First-principles data

* AlCTaZr in P-3m1: TPSS density of states within about 0.4 eV of the Fermi level 0.355 states/eV per atom
* BrClZr in P4/nmm, neutral Cl monovacancy (V_Cl), simulation box of 24 atoms: DFT-PBE (remark: doubtful) density of states within about 0.4 eV of the Fermi level 1.042 states/eV per atom
* B20 GeRh in P2_13: DFT-PBE (remark: doubtful) density of states within about 0.4 eV of the Fermi level 0.318 states/eV per atom
* As3Cd4Cs in C2/m: DFT-PBE density of states within about 0.4 eV of the Fermi level 0.073 states/eV per atom
* S4Ta in P4/mcc: MS2 density of states within about 0.4 eV of the Fermi level 0.217 states/eV per atom
* ordered Hf0.8Zr0.2C in Immm: rev-vdW-DF2 density of states within about 0.4 eV of the Fermi level 0.149 states/eV per atom
* Ga4In2P3Sb3 in Pmm2, neutral Ga-on-Sb antisite defect (Ga_Sb) (site 2 of 2), simulation box of 24 atoms: DFT-PBE density of states within about 0.4 eV of the Fermi level 0.173 states/eV per atom
* HfTi3C2N2 in Pmm2, neutral C vacancy (next to 6 Ti), 32-atom cell: DFT (LDA) density of states within about 0.4 eV of the Fermi level 0.310 states/eV per atom